beta-silicon nitride, carbon-on-nitrogen substitution neighboring a magnesium-on-silicon substitution (C_{N}–Mg_{Si}), charge state 0, total spin 1/2, N site with CN = 3 (avg. N–Si 1.73 Å), point group ≈ C1; r2SCAN on HSE06 geometries; net spin on all the C atoms: 0.67 electrons; net spin on all the Mg atoms: 0.05 electrons; net spin on all the N atoms: 0.23 electrons; net spin on all the Si atoms: 0.05 electrons
monoclinic hafnium dioxide (P2₁/c), tantalum-on-hafnium substitution neighboring a zirconium-on-hafnium substitution (Ta_{Hf}–Zr_{Hf}), 0 charge state, S = 1/2, symmetry close to C1; r2SCAN on HSE06 geometries; net spin on all the Hf atoms: 0.08 electrons; net spin on all the O atoms: 0.26 electrons; net spin on all the Ta atoms: 0.64 electrons; net spin on all the Zr atoms: 0.03 electrons
Co(0001) (clean surface), Hf atom (bonded to 4 F, and to 2 Co of the surface) of intact adsorbed HfF4, adsorbed at a surface density of 1.19 × 10¹⁴ per cm²; PBEsol ΔSCF on r2SCAN+rVV10 geometries (remark: its lab check passed, but had no case like this; its calibration, in a metal, may not carry over; less sure for a transition metal in a compound); core-level Hf 4f7/2 binding energy (from the Fermi level, calibrated to one measured line): 16.10 eV
H₃PO₄-induced splitting of SiF₃-OSiH₃ (SiO₂ model cluster) at its Si–O bond under aqueous conditions, 1 extra explicit water, etchant concentration 1 mol dm⁻³, secondary associative pathway (the lowest path found is another); ωB97M-V/C-PCM//B3LYP-D4 (remark: this method missed its lab check); Gibbs energy barrier at 25 °C (largest rise from the reactants or any minimum reached first): 58.1 kJ/mol
bare β-Ga2O3(010), ligand transfer O* + TiF4 → O-TiF3* + F*, which hands F to a top Ga atom (originally bonded to 3 O), 1.37 nm² cell; r2SCAN+rVV10 (remark: the saddle may be that of another motion; the surface is metastable, as it has a lower form); F-Ga distance at the transition state (a bond that the reaction forms): 1.79 Å; Ti-O distance at the transition state (a bond that the reaction forms): 1.84 Å; Ti-F distance at the transition state (a bond that the reaction breaks): 2.59 Å; lower bound on the transition state's imaginary frequency: 73 cm-1
cubic nickel disilicide (NiSi₂) (Fm-3m), antimony-on-nickel substitution (Sb_{Ni}), chemical-potential range limited by precipitation of the pure elements or by vacancies forming spontaneously, without other compounds as competing phases; PBEsol on r2SCAN geometries (remark: not checked against measurements); solution energy (Ni-rich, Sb from bulk Sb): 5.58 eV; solution energy (Si-rich, Sb from bulk Sb): 4.22 eV
amorphous WSi₂ with one W atom replaced by Hf, averaged over sites; r²SCAN (remark: not checked against measurements; a learned potential made the glass; other atoms move most in some hops; sites were chosen for an easy hop of the host's atom); barrier to hop into a neighbouring W vacancy: 0.81 eV
gallium(III) nitride (GaN), lithium-on-gallium substitution neighboring a missing nitrogen atom (Li_{Ga}–v_{N}), charge 0, spin 1/2, about Cs symmetry, nucleus: Ga with 4 N at 1.94 to 1.97 Å, 3.08 Å from the atom with the most spin, mean of 2 alike; DD-PBE0 on HSE06 geometries (remark: this charge is never the stable one); quadrupole coupling eQVzz/h of ⁶⁹Ga: 7.94 MHz; net spin on the atom (in its Voronoi cell): 0.004 electrons
B1-phase AlN with Mg occupying 25% and Zr occupying 25% of cation sites, σ = 0, single SQS configuration, Al₂₄Mg₁₂Zr₁₂N₄₈; r2SCAN+rVV10 (remark: this method missed its lab check); energy relative to the wurtzite phase: 120.0 meV per formula unit
cubic nickel monoaluminide (NiAl) (Pm-3m), uniaxial strain ⊥ (110), zero transverse strain; RPBE (remark: past the first instability in r2SCAN); true tensile stress (at 12% tensile strain): 20.7 GPa; true tensile stress (at 15% tensile strain): 22.8 GPa; true tensile stress (at 18% tensile strain): 24.0 GPa; true tensile stress (at 21% tensile strain): 24.3 GPa; true tensile stress (at 24% tensile strain): 23.8 GPa
amorphous indium gallium zinc oxide with an atomic ratio of In:Ga:Zn = 1:3:2, Ga atom (bonded to 5 O and 1 H; to 5 O without the defect; 2.15 Å from the defect) at an O vacancy holding two H (charge +2; as one H on metal and a hydroxyl; the missing O was bonded to 1 Ga and 3 Zn; nearest metals Zn at 1.8 Å, Zn at 1.9 Å, Ga at 2.2 Å, Zn at 2.9 Å and Ga at 3.3 Å); r²SCAN (remark: not checked against measurements; a learned potential made the glass; without the cell's charged background, about 0.2 eV higher per unit of positive charge; with the core hole its sign may differ); initial-state Ga 1s binding-energy shift (relative to its element's mean in the defect-free film): 0.21 eV; initial-state Ga 1s binding-energy shift (relative to the same atom without the defect): 0.42 eV
ZnF₂ (101), reaction Zn* + 2 F* + 2 HCl(g) → Zn vacancy + ZnCl2(g) + 2 HF(g) at a top Zn atom (originally bonded to 5 F), 1.32 nm² supercell; RPBE//r2SCAN+rVV10 (remark: r2SCAN+rVV10 missed its lab check on which materials etch); overall reaction energy per atom removed: 0.84 eV